Calculated properties

revPBE0 predicts that Mg2Cd4SeTe5 in P3m1 has a calculated direct gap E_g,dir of 2.178 eV.

DFT (PBEsol) gives ordered LaTa0.5Nb0.5S4 in C2 (remark: doubtful) a harmonic mean of the directional hole effective masses of 0.410 m_0.